## C3 Cu2 S3 [P1̄], Sn_S center (site 2 of 3), 1 out of 12
HSE06 results
near-Fermi-level density of states (DOS, window half-width ≈ 0.4 eV): 0.138 states/eV per atom

## Au1 N1 Zr3 [Pm3̄m]
MS2 results
near-Fermi-level density of states (DOS, window half-width ≈ 0.4 eV): 0.663 states/eV per atom

## Cu1 Hf4 Pd1 [Cmmm], neutral Va_Cu center, 36-site supercell
r2SCAN+D3(BJ)-ATM results
near-Fermi-level density of states (DOS, window half-width ≈ 0.4 eV): 0.629 states/eV per atom

## cubic perovskite BaNbO₃, Mn_Nb center, Mn doping level: 12.5%
PBEsol results
near-Fermi-level density of states (DOS, window half-width ≈ 0.4 eV): 0.287 states/eV per atom
spin polarization near E_F: 4.89 %
largest atomic spin magnetic moment: 3.805 Bohr magnetons

## rhombohedral Mn₅Al₈, Ti_Al center (next to 8 Al and 3 Mn), 1 out of 16
GAM results
near-Fermi-level density of states (DOS, window half-width ≈ 0.4 eV): 0.597 states/eV per atom
spin polarization near E_F: -23.56 %
total spin moment per cell: 28.72 Bohr magnetons
largest atomic spin magnetic moment: 3.286 Bohr magnetons

## YCu4Zn2 [I4/mmm], neutral Cu vacancy, 28-atom cell
r2SCAN+rVV10 results
near-Fermi-level density of states (DOS, window half-width ≈ 0.4 eV): 0.410 states/eV per atom

## As3 Sb5 Sc10 Se2 [Pm]
PBEsol results
near-Fermi-level density of states (DOS, window half-width ≈ 0.4 eV): 0.312 states/eV per atom
mixing energy relative to Sc₅Sb₄Se and Sc₅As₄Se in the I4/m structure: 22.42 meV atom⁻¹

## Ni4CuAg2 [Cmcm]
r2SCAN+rVV10 results
near-Fermi-level density of states (DOS, window half-width ≈ 0.4 eV): 0.860 states/eV per atom
spin polarization near E_F: -66.44 %
largest atomic spin magnetic moment: 0.742 Bohr magnetons

## Nb1 S3 Te1 W1 [Pmm2], Fe_W center (6-fold site), Fe doping level: 25%
optB88-vdW results
near-Fermi-level density of states (DOS, window half-width ≈ 0.4 eV): 0.425 states/eV per atom

## YNiP2 [I-4m2], Te substituting for P, 1 in 18
r2SCAN+SOC results
near-Fermi-level density of states (DOS, window half-width ≈ 0.4 eV): 0.301 states/eV per atom

## Sr3Ag9Zn2 [Immm], Ca substituting for Sr (16-fold site), 11.1% Ca
r2SCAN+SOC results
near-Fermi-level density of states (DOS, window half-width ≈ 0.4 eV): 0.367 states/eV per atom

## La6Sn2NO [Fm-3m], C substituting for O, 1 in 4
SOGGA results
remark: doubtful
near-Fermi-level density of states (DOS, window half-width ≈ 0.4 eV): 0.698 states/eV per atom

## SnPt23Al8 [P4/mmm]
HSE06 results
near-Fermi-level density of states (DOS, window half-width ≈ 0.4 eV): 0.344 states/eV per atom

## Si4 Ti5 [P4₁2₁2], Zr_Ti center (14-fold site), 1 out of 20
BEEF-vdW results
near-Fermi-level density of states (DOS, window half-width ≈ 0.4 eV): 0.648 states/eV per atom

## RuNbO4 [P-421m], N substituting for O (next to 1 Nb and 2 Ru), 1 in 16
r2SCAN+D3(BJ)-ATM results
near-Fermi-level density of states (DOS, window half-width ≈ 0.4 eV): 0.307 states/eV per atom

## Ba5Sr4Ca4 [P-1], La substituting for Sr, 1 in 8
r2SCAN results
near-Fermi-level density of states (DOS, window half-width ≈ 0.4 eV): 1.373 states/eV per atom

## Ag1 La2 Si3 [Fmmm], neutral Ag_Si center (site 2 of 2), 24-site supercell
r2SCAN+SOC results
near-Fermi-level density of states (DOS, window half-width ≈ 0.4 eV): 0.458 states/eV per atom

## Ca1 Co1 La2 O6 [R3̄]
r2SCAN results
near-Fermi-level density of states (DOS, window half-width ≈ 0.4 eV): 0.331 states/eV per atom
spin polarization near E_F: -98.13 %
largest atomic spin magnetic moment: 0.797 Bohr magnetons

## Nb3Si2 [P4/mbm], Sn substituting for Nb (4-fold site), 1 in 18
PBEsol results
near-Fermi-level density of states (DOS, window half-width ≈ 0.4 eV): 0.535 states/eV per atom

## C1 Co2 Ni1 Sc1 [P4/mmm], neutral C_Ni center, 30-site supercell
LDA results
near-Fermi-level density of states (DOS, window half-width ≈ 0.4 eV): 0.647 states/eV per atom

## Ba2In2AsP [Pmn21]
r2SCAN results
near-Fermi-level density of states (DOS, window half-width ≈ 0.4 eV): 0.177 states/eV per atom
mixing energy relative to BaInP and BaInAs in the Pnma structure: 1.769 meV atom⁻¹

## As3 La8 P1 S4 [R3̄m], neutral Hᵢ center, 32-site supercell
vdW-DF3-opt2 results
near-Fermi-level density of states (DOS, window half-width ≈ 0.4 eV): 0.363 states/eV per atom

## V3RuRh4 [Amm2], neutral Ru vacancy, 32-atom cell
HSE06 results
near-Fermi-level density of states (DOS, window half-width ≈ 0.4 eV): 0.528 states/eV per atom
spin polarization near E_F: 16.67 %
total spin moment per cell: 15.41 Bohr magnetons
largest atomic spin magnetic moment: 1.922 Bohr magnetons

## Ag2 Bi1 Mg2 Sb1 [Imma]
r2SCAN results
near-Fermi-level density of states (DOS, window half-width ≈ 0.4 eV): 0.154 states/eV per atom